First-principles data

Compound & Symmetry & System & Theory & Remark & Result & observed \\
\hline
hexagonal GaN & - & $\mathrm{Sb_{N}}$ defect, net magnetization 2 μB (q = +2), 1 μB (q = +1) & HSE & the spin is unsure & (2+/+) defect level above the top of the valence band 0.54 eV; (2+/+) defect level below the bottom of the conduction band 2.67 eV & - \\
Cu$_2$O & Pn-3m & $\mathrm{Ge_{Cu}}$ defect & r2SCAN with HSE06 band edges & spin-orbit coupling matters here, and is left out; the carriers probably lie mostly on the host's atoms & (+/-) defect level above the top of the valence band 1.35 eV; (+/-) defect level below the bottom of the conduction band 0.68 eV & - \\
monoclinic ZrO$_2$ & P2$_1$/c & $\mathrm{Mo_{Zr}}$ defect, net magnetization 1 μB (q = +1), 2 μB (q = 0) & DD-r2SCAN & - & (+/0) defect level above the top of the valence band 2.90 eV; (+/0) defect level below the bottom of the conduction band 3.11 eV & - \\
diamond cubic Si & Fd-3m & $\mathrm{Ta_{i}}$ defect, net magnetization 2 μB (q = +1), 1 μB (q = 0) & HSE & the spin is unsure & (+/0) defect level above the top of the valence band 0.63 eV; (+/0) defect level below the bottom of the conduction band 0.51 eV & Si (Fd-3m): defect level below the conduction band 0.58 eV (for Ta, donor, probably interstitial), defect level below the conduction band 0.58 eV (for Ta, donor, interstitial) \\
free-standing single layer of 2H-MoTe$_2$ with one Mo atom removed & - & - & r2SCAN+rVV10 & such values missed their lab check & (-/2-) defect level above the top of the valence band 1.49 eV; (-/2-) defect level below the bottom of the conduction band -0.32 eV; ε(-1/-2) vs. vacuum -3.58 eV & - \\
tungstenite (WS$_2$) & P6$_3$/mmc & $\mathrm{Ru_{W}}$ defect & G₀W₀@r2SCAN + r2SCAN+rVV10 relaxation energies & less sure for a partly filled d or f shell; not converged with the cell's size; not checked against measurements & (+/0) defect level above the top of the valence band 0.49 eV & - \\
single antimony atom adsorbed on a suspended InSe monolayer & - & - & HSE & the same atoms are lower as another defect; such values missed their lab check & (0/-) defect level above the top of the valence band 1.45 eV; (0/-) defect level below the bottom of the conduction band 0.82 eV; ε(0/-1) vs. vacuum -4.98 eV & - \\
additional silver atom in the amorphous SiO$_2$ matrix & - & energetically preferred site of each cell, arithmetic mean over cells & PBEsol on r2SCAN geometries & not checked against measurements; a learned potential made the glass; charge or spin leaves the guest in some cells; an electronic state is unsure; inside a band & (2+/+) defect level above the top of the valence band -0.82 eV & - \\
anosovite-type Ta$_3$N$_5$ & - & $\mathrm{Mg_{i}}$ defect & HSE06 + a hydrogenic model with r2SCAN's band mass & a lower state may be missing; this method missed its lab check & (2+/+) defect level above the top of the valence band 2.26 eV; (2+/+) defect level below the bottom of the conduction band 0.01 eV; (+/0) defect level above the top of the valence band 2.27 eV; (+/0) defect level below the bottom of the conduction band 0.00 eV & - \\
isolated antimony adatom on an unsupported phosphorene monolayer & - & - & dielectric-dependent range-separated hybrid r2SCAN & such values missed their lab check & (+/0) defect level above the top of the valence band 0.95 eV; (+/0) defect level below the bottom of the conduction band 1.20 eV; ε(+1/0) vs. vacuum -4.81 eV; (0/-) defect level above the top of the valence band 1.77 eV; (0/-) defect level below the bottom of the conduction band 0.38 eV; ε(0/-1) vs. vacuum -3.99 eV & - \\
diamond (C) & - & $\mathrm{Mo_{C}}$ defect & r2SCAN with HSE06 band edges & not converged with the cell's size; less sure for a partly filled d or f shell; the host's gap may be too narrow & (0/-) defect level above the top of the valence band 4.11 eV; (0/-) defect level below the bottom of the conduction band 1.19 eV & - \\
c-In$_2$O$_3$ & - & ($\mathrm{Si_{In}}$–$\mathrm{O_{i}}$) defect complex, ground-state structure at each charge state q & HSE & not checked against measurements & (+/-) defect level above the top of the valence band 2.25 eV; dε(+1/-1)/dP, referenced to the VBM 30 meV/GPa; rate of change with pressure of E$_C$ − E$_T$ for the (+1/-1) level 7 meV/GPa & - \\
sinoite (Si$_2$ON$_2$) & - & $\mathrm{Pd_{Si}}$ defect & r2SCAN with HSE06 band edges & less sure for a partly filled d or f shell; a charge may not be stable; the carriers may be the host's own; the host's gap may be too narrow & (2+/+) defect level above the top of the valence band 0.03 eV; (2+/+) defect level below the bottom of the conduction band 6.59 eV & - \\
BN & F-43m & Mo on B's site & r2SCAN with HSE06 band edges & less sure for a partly filled d or f shell; an unsure finite-size correction; the host's gap may be too narrow & (2+/+) defect level above the top of the valence band 0.82 eV; (2+/+) defect level below the bottom of the conduction band 4.97 eV & - \\
ferroelectric LiNbO3 & R3c & Ru on Nb's site & DD-RSH-CAM & less sure for a partly filled d or f shell & (2-/3-) defect level above the top of the valence band 4.74 eV; (2-/3-) defect level below the bottom of the conduction band 1.56 eV & - \\
cubic Sc2O3 & Ia-3 & As on O's site & HSE & a charge may not be stable; the host's gap may be too narrow; not checked against measurements & (4+/3+) defect level above the top of the valence band 2.02 eV; (4+/3+) defect level below the bottom of the conduction band 3.69 eV & - \\